Q: What does ωB97M-V//r2SCAN+rVV10 with a CCSD(T) cluster correction give for the etch step (*O)3SiF + HF(g) → (*O)2SiF2 + *OH (HF breaking the Si-O back bond, with a neighbouring group of the surface as the proton's relay) on amorphous SiO2 with 4.1 OH per nm² (at a site where one Si atom starts bonded to F at 1.59, O at 1.60, O at 1.63, O at 1.63 Å, 1.45 nm² cell) (remark: not checked against measurements; one patch of a glass that a learned potential made; one site of one small amorphous model; the reference surface relaxed to a lower form; the surface is metastable, as it has a lower form)?
A: The adsorption energy before reaction (negative if bound) is -0.61 eV and the reaction energy relative to the separated reactants is -1.44 eV.

Q: What does CCSD(T)//ωB97X-D3(BJ) give for H atom loss from gaseous NbH5 to form NbH4 (remark: not checked against measurements)?
A: The bond strength (BDE, 0 K) is 2.39 eV.

Task: estimate the rev-vdW-DF2 result for the reaction Al(Me-amd)* → Al* + Me-amd* on Al/Ir-terminated IrAl(110) (Me-amd: N,N'-dimethylacetamidinate) (remark: this method missed its lab check; the saddle has no imaginary mode on a rigid slab; DFT didn't follow the whole path).
Answer: transition-state energy relative to the adsorbed reactant 1.30 eV

Q: What does r2SCAN+rVV10 give for Al on W's site in 2H-WSe2 (P63/mmc)?
A: The Bader charge of the Al atom in charge state 0 is 2.26 e, the Bader charge of the Al atom in charge state -2 is 2.28 e and the Bader charge of the Al atom in charge state -3 is 2.28 e.

Q: What does ωB97M-V/C-PCM//B3LYP-D4 give for the Ge–H bond-breaking reaction between the OH⁻ anion and the Ge model cluster Ge(GeH3)(OH)2-H with water as solvent (3 further explicit waters, etchant at 1 mol/L, associative path) (remark: this method missed its lab check)?
A: The Gibbs free energy of the product complex relative to the separated reactants at 25 °C is -15.8 kJ mol⁻¹.

Q: What does hybrid DFT (HSE06) give for a vacancy of Zr in free-standing monolayer 1T-ZrSe2?
A: The ground-state charge for electron chemical potential at midgap is 0.00 e, the most positive stable charge state is 0.00 e and the most negative stable charge state is -2 e.

Q: What does DFT (LDA) give for layered hexagonal (held flat) AlN with Lu on 8.33% of the cation sites (clamped to the wurtzite phase's (0001) plane at -1% biaxial strain, one quasi-random Al44Lu4N48 cell) (remark: not checked against measurements)?
A: The relative energy with respect to the wurtzite film is 450.8 meV per formula unit.

Task: estimate the ωB97M-V//ωB97X-D3(BJ) result for the gas-phase dissociative electron attachment e⁻ + TaCl4(NHMe) → TaCl3(NHMe) + Cl⁻ (remark: not checked against measurements).
Answer: minimum energy thermochemically required for the reaction at 0 K 0.19 eV

Task: estimate the rev-vdW-DF2 result for the reaction SiH* → H* + Si* on Mo(321) (remark: not checked against measurements).
Answer: reaction energy for separately adsorbed reactants and products -0.68 eV

Task: estimate the optB88-vdW//rev-vdW-DF2 result for the reaction CH3C(CH2)CH3* → CH3C(CH2)CH2* + H* on W(110) (remark: not checked against measurements).
Answer: reaction energy for separately adsorbed reactants and products -0.76 eV

Task: estimate the LDA on r2SCAN+rVV10 geometries result for a free-standing HfO2 slab (parent phase: tetragonal P42/nmc, orientation: (101), cation layers: 5) (indexed on a 3.6 × 3.6 × 5.2 Å cell, with 2 H2O taken up on each face per 45 Å² cell) (remark: the same calculation in r2SCAN+rVV10 missed its lab check; it may have no barrier to the lower form; only metastable).
Answer: specific surface energy (mean of both faces, relative to the crystal and free H2O at 0 K) 0.13 J/m² and total-energy change on adsorption per H2O added to the pristine slab (negative if stabilizing) -1.881 eV

Task: estimate the DD-r2SCAN + one-dimensional multiphonon theory with HSE06 coupling result for the Hg_Si defect in zinc blende SiGe (F-43m, no. 216) (an ordered alloy, net spin 2 μB at charge 0 and 1 μB at charge -1) (remark: the spin is unsure; from an extrapolated curve; other routes probably dominate; such values missed their lab check badly, and real capture can be far faster).
Answer: direct nonradiative multiphonon hole capture cross section at T = 300 K, initial charge state -1 2.7e-18 cm²

Task: estimate the optB88-vdW//rev-vdW-DF2 result for the reaction CNH2* → NH2* + C* on Si-terminated TaSi2(10-12) (remark: not checked against measurements; the surface itself rearranges).
Answer: reaction energy for separately adsorbed reactants and products -0.54 eV

Q: What does HSE06 on r2SCAN geometries give for a Zn atom (bonded to 4 O; to 5 O without the defect; 2.77 Å from the defect) at an O vacancy holding two H (charge +2; as one H on metal and a hydroxyl; the missing O was bonded to 3 In and 1 Ga; nearest metals In at 2.1 Å, In at 2.2 Å, Ga at 2.3 Å, In at 2.4 Å and Ga at 3.4 Å) in amorphous InGaZnO4 (remark: such values missed their lab check; a learned potential made the glass)?
A: The nuclear quadrupole coupling constant C_Q of ⁶⁷Zn is -18.7 MHz.

Q: What does r2SCAN+rVV10 give for HCl precursor or reactant on an unpassivated monoclinic WO3(001) surface (coverage 0.92 per nm², intact)?
A: The slab deformation energy is 0.16 eV, the E(adsorbate in adsorbed geometry) − E(relaxed free adsorbate) is 0.05 eV, the interaction energy of adsorbate and substrate frozen in their adsorbed geometries is -0.86 eV, the E_ads,nl (nonlocal dispersion part of the adsorption energy) is -0.19 eV, the change in zero-point energy upon adsorption is 0.05 eV and the maximum adsorbate vibrational wavenumber (harmonic approximation) is 2177 cm^-1.

Task: estimate the one-shot HSE06 on r2SCAN+rVV10 orbitals and geometries result for a free-standing (110) film of 6 cation layers cut from tetragonal (P42/nmc) Hf0.5Zr0.5O2 (indexed on a 3.6 × 3.6 × 5.2 Å cell, Hf and Zr in alternate planes, with 2 NH3 taken up on each face per 26 Å² cell) (remark: not checked against measurements).
Answer: parent-crystal ΔE vs. bulk monoclinic (P21/c) 125.9 meV per cation